Calculated properties

a mean-field microkinetic model on optB88-vdW//rev-vdW-DF2 (worse than guessing on published processes) predicts that thermal ALD of Ir on Ir(211) from Ir(MeCp)(cod), then H2O (doses: 10 Pa for 2 s then 100 Pa for 10 s, with 5 s purges, cod: 1,5-cyclooctadiene) (remark: this model missed its lab check; every site acts as a step edge in the model; the precursor already loosens a ligand as it lands; the model has no sink for the precursor's carbon, so any that stays limits growth; self-limited growth, with solid C favoured; the cycles swing, perhaps falsely, and their mean is taken) has a net Ir growth per cycle (300 °C) of 0.17 atoms/nm².